wurtzite AlN [P6_3mc], Sb(Al) defect, charge -2, no free-carrier scattering, 1e20 defects/cm³, averaged over directions by r2SCAN + T-matrix and Boltzmann transport (remark: this method missed its lab check on dopants that give free carriers; the defect's scattering is probably a little low) => lattice thermal conductivity at 300 K with defect scattering from force-constant changes only 111 W/m-K
extra Mo atom in H-free amorphous silicon oxycarbide with 9% C, charge 0, mean over cells' lowest sites by r2SCAN+rVV10 on r2SCAN geometries (remark: not checked against measurements; the glass is a bond-switching model) => formation energy with μ_Mo = E(bulk Mo) 3.51 eV, solution energy relative to a free Mo atom -2.48 eV
the gas-phase dissociation SiS2⁻ → SiS + S⁻ by ωB97M-V//ωB97X-D3(BJ) (remark: not checked against measurements) => dissociation energy at 0 K 3.02 eV
sinoite (Si2N2O), H(i)-Al(Si) pair, charge -1, spin 1/2, about C1 symmetry, nucleus: O with 2 Si at 1.62 Å, 2.39 Å from the atom with the most spin by r2SCAN on HSE06 geometries (remark: this charge is never the stable one) => ¹⁷O quadrupole coupling constant -5.20 MHz, spin-up minus spin-down electron count in the atom's Voronoi cell 0.030 electrons
tetragonal HfO2:Sn (P42/nmc, Sn at 37.5% of cations), stress-free, one quasi-random Hf20Sn12O64 cell by r2SCAN+rVV10 (remark: the tetragonal cell is distorted, and is tetragonal only on average) => mass density ρ 9.243 g/cm³, effective polar phonon frequency 217 1/cm
monoclinic HfO2 [P2_1/c], Fe(i) defect, charge +3, spin 3/2, about Ci symmetry, nucleus: Fe with 4 O at 1.81 to 1.85 Å and 2 Hf at 2.58 to 2.59 Å, part of the defect and with the most spin by r2SCAN on HSE06 geometries => spin-up minus spin-down electron count in the atom's Voronoi cell 2.683 electrons
reaction Pt(MeCp)(CH3)* → Pt(MeCp)* + CH3* on Pt(111) by r2SCAN+rVV10//rev-vdW-DF2 (remark: this method puts whole depositions too far uphill) => reaction energy with each species adsorbed separately 0.07 eV
RuO4 adsorbed on TiN(111), with a full layer of NH in the places of the next N, coverage 1.08 per nm², intact by r2SCAN+rVV10 (remark: not checked against measurements; an idealized termination; a bond of the surface opens) => Ead (negative values indicate attraction to the surface) -2.78 eV